| compound | space group | functional | remark | energy of mixing ΔE_mix (reference states: SrSc₂O₄ and SrSc₂S₄, both in space group Cmcm) [meV atom⁻¹] |
|---|---|---|---|---|
| Sr₂Sc₄SO₇ | C2/m, monoclinic | vdW-DF | doubtful: it includes the strain energy of another functional's geometry | 24.82 |